With r²SCAN molecular dynamics, we obtain for the recoil ejection of GaCl from the surface of OH-terminated a-InGaZnO4, reconstructed, with 5.2 Cl/nm² substituted for OH (kick along the outward normal to the group GaCl as a whole with ligands that it shared with its neighbours, which has 3 Ga-O and 1 Cl-In bonds to the surface and whose Ga lies 3.27 Å below the highest atom, 1.16 nm² cell at 0 K, one trajectory after a recoil of 15.49 eV) (remark: a learned potential made the glass) a perpendicular kinetic energy E⊥ of GaCl at 97.3 fs of 3.24 eV, a perpendicular kinetic energy E⊥ of GaCl at 119.8 fs of 2.42 eV, a perpendicular kinetic energy E⊥ of GaCl at 145.3 fs of 1.97 eV, a perpendicular kinetic energy E⊥ of GaCl at 172.3 fs of 1.82 eV and a perpendicular kinetic energy E⊥ of GaCl at 199.3 fs of 1.78 eV.